Simulation summary

β-Zn2V2O7 (space group C2/m, monoclinic), [010]–[100] shear strain: +1.8%; optB88-vdW; calculated VBM–CBM gap: 2.47 eV
ZrTaSe2Te2 (space group P-3m1, trigonal), P = 2 GPa; HSE06+D3(BJ); calculated VBM–CBM gap: 0.00 eV
HgMg4SeTe4 (space group Cm), at 4.5 GPa; HSE06; cell volume per atom: 29.5 Å³/atom
As4SO7 (space group P-1, triclinic); rev-vdW-DF2; E_f: -1.06 eV/atom
GeHf2C2Sn (space group I-4m2); HSE06; calculated VBM–CBM gap: 0.00 eV
ordered Rb0.75K0.25InSbH (space group R3m, rhombohedral); mBEEF; calculated min. direct gap: 0.887 eV
ordered Ba0.5Ca0.5Cu2O3 (space group P21/m, monoclinic); PBEsol; isotropic shear modulus μ (Hill approximation): 23.77 GPa; Hill-averaged Young's modulus: 62.51 GPa; polycrystalline Poisson's ratio ν (Hill average): 0.315; speed of sound (longitudinal, polycrystalline): 4.084 km/s; aggregate shear-wave velocity VS: 2.123 km/s
intermetallic CaPt4In2Sn (space group R-3m, rhombohedral); r2SCAN (remark: doubtful: it relaxed to a cell whose proportions differ from the given one's by over 8%); compression modulus: 76 GPa